Calculated properties

[r²SCAN+rVV10] Hf0.5Zr0.5O2 (tetragonal, P42/nmc) with 1.56% of the anions replaced by S, unstressed, disorder represented by a single Hf16Zr16O63S quasirandom cell: CN_eff(S) = 3.9, average bond distance of S to its bonded neighbors = 2.496 Å